DFT results

compound; space group; case; method; theoretical band gap [eV]; measured
tetragonal perovskite TiPbO3; -; +1% biaxial strain in the (110) plane; mBJ; 2.6; -
chalcopyrite InLiSe2; No. 122; -; DFT-PBEsol; 1.6; InLiSe2 (Pna21): band gap = 2.83 eV (298 K)